DFT results

RPBE//r²SCAN+rVV10 gives initially bare Ru(10-10), after adsorbing 13.1 I per nm² (0.92 nm² cell) (remark: a rebuilt layer, which a real surface needn't reach; its electronic state is in doubt; r2SCAN+rVV10 missed its lab check on level shifts; r2SCAN+rVV10's magnetism here may be an artefact) an electronic work function of 5.50 eV and a work function shift with respect to the unmodified surface of 0.93 eV.
rev-vdW-DF2 predicts that an adlayer of atomic F on Al/Cu-terminated η2-CuAl(001) (axes b < c < a) (1.23 nm² cell) has a Φ at 0.8 adsorbates per nm² of 4.51 eV, a layer-averaged Bader charge of the adsorbates at a surface density of 0.8 nm⁻² of -0.90 e, a Φ at 2.4 adsorbates per nm² of 5.34 eV, a layer-averaged Bader charge of the adsorbates at a surface density of 2.4 nm⁻² of -0.90 e, a Φ at 4.1 adsorbates per nm² of 6.13 eV and a layer-averaged Bader charge of the adsorbates at a surface density of 4.1 nm⁻² of -0.89 e.
DFT (r2SCAN) gives a free-standing 0.23 nm thick (100) film of HfN [Fm-3m] (1 atomic layer) (remark: this method missed its lab check on elements' work functions; magnetic here, unlike the bulk, perhaps spuriously) a workfunction ϕ of 3.79 eV.